Within DFT (r2SCAN), InNi2Zr2Sb (space group Pm) is found to have a hole mass (along b) of 0.53 m_e, a hole mass (at 18° from the normal to the ab plane) of 3.0 m_e and a hole mass (at 18° from a) of 8.3 m_e.